First-principles data

Task: estimate the harmonic transition-state theory on rev-vdW-DF2 result for HCOOH* → CHOH* + O* on Mo(110) already carrying 5.3 × 10¹⁴ Br adatoms/cm² (1.12 nm² surface supercell) (remark: this method missed its lab check on clean surfaces' barriers; the layer rearranges into a higher form than its reference, and a lower one may exist; an adsorbed state may be short-lived; the barrier may be too high, as the path starts above the reactants' lowest state).
Answer: 300 °C reverse rate constant per site at unit coverages, log10(k/s⁻¹) 1.2

Q: What does harmonic transition-state theory on rev-vdW-DF2 give for the reaction hfac* + NH3* → Hhfac* + NH2* on Ru(0001) (Hhfac: hexafluoroacetylacetone (enol), hfac: hexafluoroacetylacetonate) (remark: this method missed its lab check on barriers)?
A: The 300 °C reverse rate constant per site at unit coverages, log10(k/s⁻¹) is 8.5.